Compound, Space group, Functional, Mean electron effective mass [electron masses]
ordered K0.75Rb0.25H, Pm-3m, TPSS, 0.53
LiAgTa2O6, R32, DFT-r2SCAN, 0.63